Calculated properties

hafnon (HfSiO$_4$), La replacing Hf, charge +1, spin 1, about C1 symmetry, nucleus: O with 1 Si at 1.65 Å and 1 Hf at 2.09 Å, with the most spin, mean of 2 alike by HSE06 (remark: the defect's images may have set the spin's place) → principal ¹⁷O hyperfine value (smallest in size) 17.5 MHz, principal ¹⁷O hyperfine value (middle in size) 18.1 MHz, principal ¹⁷O hyperfine value (largest in size) -120 MHz, core-polarization part of the isotropic ¹⁷O hyperfine coupling 38.8 MHz